Computed values

Within HSE06, Al4Sb2O9 (space group P-3c1, No. 165) is found to have a theoretical least direct gap of 5.22 eV and a theoretical band gap with spin-orbit coupling of 4.40 eV. Within HSE06, CeThN2Te (space group Cmmm, No. 65) is found to have a theoretical least direct gap of 1.62 eV. TiNb2O7 (space group Cm, No. 8) was studied in HSE06, where its theoretical least direct gap equals 3.78 eV. LiCuHfSe3 (space group Cmc21, No. 36) was studied in PBE, where its theoretical least direct gap equals 0.52 eV. Li5Al3Si2As2 (space group I-4m2, No. 119) was studied in HSE06, where its theoretical least direct gap equals 0.98 eV and its density equals 2.56 g/cm³. Within HSE06, SrCaNF (space group R3m) is found to have a theoretical least direct gap of 2.94 eV. Within r²SCAN+rVV10, BaCN2 (space group C2/m, No. 12) is found to have a theoretical least direct gap of 4.19 eV. Within HSE06, PdSnS (space group P213, No. 198) is found to have a theoretical least direct gap of 0.71 eV and a density of 7.38 g/cm³. Cs3NaO (space group P63/mmc, No. 194) was studied in r²SCAN+rVV10, where its theoretical least direct gap equals 0.79 eV. NaAsP2Se6 (space group R3, No. 146) was studied in HSE06, where its theoretical least direct gap equals 2.38 eV. YInO3 (space group Pnma) was studied in HSE06, where its theoretical least direct gap equals 4.28 eV. RbGe3As3 (space group Pnma, No. 62) was studied in HSE06, where its theoretical least direct gap equals 1.30 eV.